We ran r2SCAN on a N_{i} center in monoclinic HfO2 (P21/c, No. 14) (charge +2, C1 symmetry, local vibrational mode: the 2nd highest of 2, an asymmetric O-N-O stretch) (remark: its lab check passed, but had no case like this) and found that its isotopic shift in harmonic frequency on replacing the defect's ¹⁴N with ¹⁵N is -18.6 cm-1.

When the B_{Si}–Na_{i} pair in α-quartz SiO2 (P3221, No. 154) (charge 0, C1 symmetry, local vibrational mode: the 3rd highest of 3, in a phonon gap) is calculated with r2SCAN (remark: its lab check passed, but had no case like this; may lie within the host's longitudinal optical band), the ¹¹B→¹⁰B isotope shift of the harmonic frequency for the defect's B atom is 28.3 cm-1 and the vibrational isotope shift Δν in the harmonic approximation with one nearby Si changed from ²⁸Si to ³⁰Si is -3.1 cm-1.

We ran r2SCAN on the N_{i}–O_{i} pair in Si (charge -1, Cs symmetry, local vibrational mode: the 4th highest of 5) and found that its isotopic shift in harmonic frequency when the defect's ¹⁶O is replaced by ¹⁸O is -6.2 cm-1.

When C on Al's site next to C on Al's site in alpha-Al2O3 (R-3c) (charge +2, Ci symmetry, local vibrational mode: the 6th highest of 6, mostly of atoms other than the defect's C and C) is calculated with r2SCAN (remark: its lab check passed, but had no case like this), the ¹²C→¹³C isotope shift of the harmonic frequency with both defect C atoms substituted is -1.3 cm-1.

We ran r2SCAN on the Ga_{In}–H_{i} pair in bixbyite In2O3 (Ia-3, No. 206) (charge +1, C1 symmetry, local vibrational mode: the 2nd highest of 4, a bend or wag of H across its bond to O) and found that its Δω_harm (H→D at the defect) is -274.7 cm-1, its ratio of harmonic wavenumbers before and after replacing the H atom in the defect with deuterium is 1.368 and its ¹⁶O → ¹⁸O isotope shift of the harmonic frequency for an O atom 0.98 Å from the defect H atom is -1.5 cm-1.

When C on O's site next to Ti on Ga's site in beta-Ga2O3 (C2/m) (charge -1, at a 4-fold site of O and a 6-fold site of Ga, C1 symmetry, local vibrational mode: the only one) is calculated with r2SCAN (remark: its lab check passed, but had no case like this), the change in harmonic wavenumber when the defect's carbon-12 atom is replaced by carbon-13 is -31.6 cm-1.

When Ge on Zr's site next to N on O's site in monoclinic ZrO2 (P21/c) (charge +3, at a 3-fold site of O, C1 symmetry, local vibrational mode: the only one) is calculated with r2SCAN (remark: its lab check passed, but had no case like this), the isotopic shift in harmonic frequency on replacing the defect's ¹⁴N with ¹⁵N is -18.3 cm-1 and the ¹⁶O → ¹⁸O isotope shift of the harmonic frequency for an O atom 1.40 Å from the defect N atom is -16.8 cm-1.

When the Al_{Si}–C_{i} pair in 4H-SiC (4H polytype, charge 0, Cs symmetry, local vibrational mode: the highest of 2, mainly a stretch of C-C) is calculated with r2SCAN, the change in harmonic wavenumber when the defect's carbon-12 atom is replaced by carbon-13 is -34.8 cm-1 and the Δω_harm (¹²C→¹³C, one C at 1.29 Å from defect C) is -34.6 cm-1.

We ran r2SCAN on the Ga_{Zn}–O_{i} pair in InGaZnO4 (P2/m, No. 10) (Ga and Zn ordered in rows, charge -1, C1 symmetry, local vibrational mode: the only one found about its light atoms) (remark: its lab check passed, but had no case like this; further local modes may be missing) and found that its isotopic shift in harmonic frequency when the defect's ¹⁶O is replaced by ¹⁸O is -32.8 cm-1.

When the F_{O}–N_{O} pair in bixbyite Y2O3 (charge 0, C1 symmetry, local vibrational mode: the only one) is calculated with r2SCAN (remark: its lab check passed, but had no case like this; may lie within the host's longitudinal optical band), the isotopic shift in harmonic frequency on replacing the defect's ¹⁴N with ¹⁵N is -14.2 cm-1.

We ran r2SCAN on the Ti_{Al}–H_{i} pair in AlN (charge 0, Cs symmetry, local vibrational mode: the 2nd highest of 3) and found that its Δω_harm (H→D at the defect) is -403.8 cm-1 and its ratio of harmonic wavenumbers before and after replacing the H atom in the defect with deuterium is 1.383.

When the P_{N}–H_{i} pair in GaN (charge +1, Cs symmetry, local vibrational mode: the 2nd highest of 6 found about its light atoms, a bend or wag of H across its bond to N) is calculated with r2SCAN (remark: the structure may be metastable in r2SCAN), the Δω_harm (H→D at the defect) is -293.0 cm-1, the ratio of harmonic wavenumbers before and after replacing the H atom in the defect with deuterium is 1.362 and the harmonic ¹⁴N → ¹⁵N isotope shift for an N atom 1.02 Å from the defect H atom is -1.8 cm-1.